DFT results

crystal	space group	case	functional	remark	result
gaseous InCl2	-	name: indium dichloride	ωB97X-D3(BJ)	-	zero-point vibrational energy (ZPVE) 0.050 eV
nitrogen substituting for oxygen in amorphous InGaZnO<sub>4</sub> with a low density of 5.53 g/cm³	-	E<sub>F</sub> at CBM, vs. ½N<sub>2</sub> and ½O<sub>2</sub>, original O-site coordination: 1 Zn (1.98 Å) + 3 In (2.15, 2.40, 2.40 Å)	HISS	a learned potential made the glass; not checked against measurements, and a related check on crystals missed; a single hole may be bound too weakly; one site in one model	energy of formation for charge state 0 4.71 eV
the gas-phase dissociative ionization e⁻ + SiCl4(NHMe2) → SiCl4⁺ + HNMe2 + 2 e⁻	-	-	ωB97M-V//ωB97X-D3(BJ)	not checked against measurements	thermodynamic energy threshold E<sub>thr</sub> at 0 K 11.56 eV
gas-phase reaction SI2 → SI + I	-	-	PBE0-D3(BJ)	-	R(S-I_LG) in the reactant, LG = leaving group 2.373 Å; total Wiberg-Mayer bond order to the leaving ligand 0.99; inverse compliance constant of the breaking bond 198 N/m; Σq_Bader over the atoms of the leaving ligand, reactant state 0.11 e; electronic dissociation energy to frozen fragments 198 kJ/mol
interstitial H near the interfaces of HfO<sub>2</sub> on an interfacial SiO<sub>2</sub> layer on Si(001)	-	in amorphous SiO<sub>2</sub>, 0.2 Å from interface 1 (SiO<sub>2</sub> on the top Si(001) surface), bonded to 2 Si for q = +1 and 1 Si for q = -1	HSE06	one site in one model; a metastable level; its depth differs with its charge; this method missed its lab check	thermodynamic transition level ε(+1/0) relative to the Si valence band maximum 0.79 eV; separation of the Si conduction-band bottom from the +1/0 charge-state transition level, E<sub>CBM</sub> − ε 0.34 eV; thermodynamic charge-state transition energy (+1/0) measured from the valence band top of amorphous SiO<sub>2</sub> 4.73 eV; energy from the +1/0 transition level up to the amorphous SiO<sub>2</sub> CBM 2.74 eV; thermodynamic charge-state transition energy (+1/0) measured from the valence band top of amorphous HfO<sub>2</sub> 3.99 eV; energy from the +1/0 transition level up to the amorphous HfO<sub>2</sub> CBM 1.57 eV
Ta6Ga5	P63/mmc	r2SCAN structure	HSE06	-	ballistic conductance per unit area across the (0001) plane 0.370 ×10¹⁵ S/m²; ballistic conductance per unit area across the (10-10) plane 0.322 ×10¹⁵ S/m²; ballistic conductance per unit area across the (11-20) plane 0.322 ×10¹⁵ S/m²; ballistic conductance per unit area across the (10-11) plane 0.364 ×10¹⁵ S/m²
SiO<sub>2</sub>(101) (α-cristobalite, single SiOH: 4.9 nm⁻²)	-	Hf atom (in HHfI2S; bonded to S and 2 I, and to 2 O of the surface) of the adsorbed product of the step O-HfI3* + H2S → O-HfI2(SH)* + HI (earlier: HfI4 binds at O-H and loses I as HI), at a coverage of 0.61/nm²	r2SCAN on r2SCAN+rVV10 geometries	the product may have lower forms	ground-state QTAIM charge of Hf 2.27 e; net Bader charge of the core-ionized hafnium atom, core-hole charge included 2.16 e; extra electrons in the adsorbate's Bader volumes with the core hole relative to the ground state (overestimate of charge transfer) 0.27
the aqueous conversion of [Al(C6H6NO6)(H2O)2] (octahedral, singlet, ligand bound by 1 amine N and 3 carboxyl O) to [Al(C6H6NO6)(H2O)] (trigonal bipyramidal, singlet, ligand bound by 1 amine N and 3 carboxyl O)	-	balanced by liquid water; ligand, in any protonation state: nitrilotriacetate	LC-ωPBE-D3(BJ)/SMD//B3LYP-D4 with no outer waters	not checked against measurements	standard Gibbs free energy change at 25 °C 15.8 kJ/mol
bare α-Al<sub>2</sub>O<sub>3</sub>(0001) slab	-	band of the C-H stretch of CH3 bonded to N (the 3rd highest in wavenumber of 3 such; 2 modes per cell) at the reacting site after the step SiMe3(NMe2) → SiMe3* + NMe2*, cell covering 1.4 square nanometres	rev-vdW-DF2	the product may have lower forms	d<sub>avg</sub> of the bonds involved in the stretching mode 1.119 Å
copper	Fm-3m, No. 225	substitutional W-F pair (both on Cu sites), 108-site supercell, pair separation 2.07 Å, lattice-site separation 2.53 Å, 4 common host neighbors	r2SCAN	this method missed its lab check on indium's pairs in Cu and Ag	binding energy (positive for attraction) 0.165 eV
rock-salt MgO with 2 Be for Mg in 16 formula units	-	one quasi-random cell, (111) film clamped to the lattice of VN, space group P1	LDA	not checked against measurements	E(strained) − E(stress-free) 21.5 meV per formula unit; average in-plane stress (tensile positive) -9.0 GPa; in-plane biaxial strain (tensile positive) -2.26 %
TiO<sub>2</sub> in its rutile form	-	(100) film strained 50% of the way to the lattice of SnO2, space group Pnn2, the ideal rutile cell's axes	PBEsol	the same calculation in r2SCAN+rVV10 missed its lab check; the cell is polar, so this may be a frozen ferroelectric's response; r2SCAN+rVV10 missed a lab check of how strain shifts anatase's soft mode; undoped rutile TiO2 comes out much too soft	soft-mode frequency (E ∥ a) 178 cm⁻¹; frequency of the soft mode polarized along b 163 cm⁻¹; frequency of the soft mode polarized along c 236 cm⁻¹; soft-mode fraction of the ionic dielectric constant along a 0.90; proportion of the ionic dielectric response along b arising from the soft phonon 0.93; soft-mode fraction of the ionic dielectric constant along c 0.95
bare Mo(110)	-	reaction [O]* + MoO2Cl2 → Cl* + [O]MoO2Cl* at a full inhibitor layer of pivalic acid (bound by tBuCOOH → C5H9O* + O* + ½ H2; 2.6 per nm²), 1.54 nm² cell, gas at 10 Pa	transition-state theory on r2SCAN+rVV10	not checked against measurements; from a constrained structure, not a true saddle; the product can fall back, so it assumes a further step that takes 1 s; the top may be a constrained point on the way into the layer; with estimated vibrations	log10 of the net turnover frequency in s⁻¹ at 250 °C, neglecting competing reactions -1.7; log10 of the net turnover frequency in s⁻¹ at 400 °C, neglecting competing reactions -4.5; log10 of the net turnover frequency in s⁻¹ at 550 °C, neglecting competing reactions -6.3
the gas-phase dissociative electron attachment e⁻ + TeO3 → TeO2⁻ + O	-	-	ωB97M-V//ωB97X-D3(BJ)	not checked against measurements; unsure, as CCSD(T) disagrees	thermodynamic energy threshold E<sub>thr</sub> at 0 K -0.62 eV
C-O bond scission in adsorbed CO to give C* + O* on Co/Si-terminated CoSi(100)	-	-	RPBE//rev-vdW-DF2	not checked against measurements; the surface itself rearranges	Δ<sub>r</sub>E for separately adsorbed species 2.04 eV
an O vacancy near the interface of amorphous HfO2 on amorphous In3GaZn2O8	-	0.8 Å into the amorphous HfO2 from interface 1, total charge +2, reaction: H in the O vacancy + H on a nearby anion → the vacancy + H2	HISS	one path at one site in one model; may include a change elsewhere in the stack; not checked against measurements	E<sub>a</sub>,rev 0.89 eV